{"formula": "antiperovskite GaFe3C", "xc": "r2SCAN", "density of states within about 0.2 eV of the Fermi level [states/eV per atom]": 0.811, "spin polarisation near the Fermi level [%]": -48.48, "largest spin moment on one atom [μB]": 2.012}
{"formula": "Zr2HfCN2", "sg": "P-3m1", "xc": "PBE", "density of states within about 0.2 eV of the Fermi level [states/eV per atom]": 0.287}
{"formula": "zinc germanium arsenide (ZnGeAs2)", "sg": "R3m", "case": "strained +3.6% in shear between [1-100] and [0001]", "xc": "r2SCAN", "remark": "doubtful: the k-mesh, or the interpolation on it, may be too coarse", "density of states within about 0.2 eV of the Fermi level [states/eV per atom]": 0.125}
{"formula": "Co3Fe5", "sg": "Im-3m", "xc": "WC", "density of states within about 0.2 eV of the Fermi level [states/eV per atom]": 0.510, "spin polarisation near the Fermi level [%]": -32.18, "largest spin moment on one atom [μB]": 2.677}
{"formula": "SnHfSe4", "case": "sheet, uniaxial Δa/a_0 = +1%, with a the shortest lattice vector", "xc": "LDA", "density of states within about 0.2 eV of the Fermi level [states/eV per atom]": 0.228}
{"formula": "AlPtRuTi", "sg": "P4mm", "xc": "PBEsol", "density of states within about 0.2 eV of the Fermi level [states/eV per atom]": 0.517, "mean Fermi velocity [10⁵ m/s]": 3.354, "Drude plasma energy (mean over directions) [eV]": 3.731, "Drude plasma energy (in the basal plane) [eV]": 4.479, "resistivity times mean free path, ρλ (mean over directions) [10⁻¹⁶ Ω m²]": 16.03, "resistivity times mean free path, ρλ (in the basal plane) [10⁻¹⁶ Ω m²]": 11.37}
{"formula": "NiRu3", "sg": "Pmmm", "case": "under 7.5 GPa", "xc": "PW91", "density of states within about 0.2 eV of the Fermi level [states/eV per atom]": 1.173, "mean Fermi velocity [10⁵ m/s]": 3.899}
{"formula": "PbSiGe2", "sg": "P3m1", "case": "on the lattice of SnSiGe2", "xc": "PBE", "density of states within about 0.2 eV of the Fermi level [states/eV per atom]": 0.206, "mean Fermi velocity [10⁵ m/s]": 4.134}
{"formula": "CoFeB2", "sg": "Pmn21", "case": "+3% strain along [010], no Poisson relaxation", "xc": "PBEsol", "density of states within about 0.2 eV of the Fermi level [states/eV per atom]": 0.608, "spin polarisation near the Fermi level [%]": -65.46, "largest spin moment on one atom [μB]": 1.230, "uniaxial stress, positive in tension [GPa]": 10.96}
{"formula": "SnAg2Cu", "sg": "Fm-3m", "case": "fixed LiAg2Sn cell", "xc": "revTPSS", "density of states within about 0.2 eV of the Fermi level [states/eV per atom]": 0.220, "mean Fermi velocity [10⁵ m/s]": 11.84}
{"formula": "VTaS5", "sg": "I4mm", "case": "under 1.5 GPa", "xc": "r2SCAN", "density of states within about 0.2 eV of the Fermi level [states/eV per atom]": 0.521}
{"formula": "In4Ba", "sg": "I4/mmm", "xc": "WC", "density of states within about 0.2 eV of the Fermi level [states/eV per atom]": 0.258}
{"formula": "PbCuP2", "sg": "I-42d", "xc": "r2SCAN", "density of states within about 0.2 eV of the Fermi level [states/eV per atom]": 0.502}
{"formula": "alpha-tungsten disilicide", "xc": "PBE", "density of states within about 0.2 eV of the Fermi level [states/eV per atom]": 0.084}
{"formula": "ordered Zr0.5Hf0.5Si", "sg": "Pmmm", "case": "fixed ZrTiSi2 cell", "xc": "PBE", "density of states within about 0.2 eV of the Fermi level [states/eV per atom]": 0.386, "mean Fermi velocity [10⁵ m/s]": 5.439}
{"formula": "CoPtSi2", "sg": "Pmc21", "case": "ε_[100] = +2.4%, uniaxial", "xc": "LDA", "density of states within about 0.2 eV of the Fermi level [states/eV per atom]": 0.196, "energy relative to the unstrained cell [meV/atom]": 3.054, "uniaxial stress, positive in tension [GPa]": 3.693}